DFT results

Ni2FeAl (Fm-3m) / r2SCAN meta-GGA / nearest-neighbour bond length d(Ni–Al): 2.47 Å / nearest-neighbour bond length d(Ni–Fe): 2.47 Å
ScRh6As4 (P-6m2) / r2SCAN meta-GGA / nearest-neighbour bond length d(Rh–As): 2.38 Å / nearest-neighbour bond length d(Sc–As): 2.99 Å